First-principles data

compound	space group	functional	result
NbO10Ta3	Pm, monoclinic	PBE	density 5.261 g/cc; average nearest-neighbor distance 1.865 Å; cell length a 5.773 Å; lattice parameter b 3.607 Å; c lattice constant 12.06 Å; lattice angle β of the conventional cell 90.03 deg
LaCu2Ni3	P6/mmm	PBEsol	density 8.597 g/cc; average nearest-neighbor distance 2.513 Å; cell length a 5.016 Å; c lattice constant 3.919 Å; mean bond length at the Ni site for 6-fold coordination 2.460 Å; mean bond length at the Cu site for 6-fold coordination 2.436 Å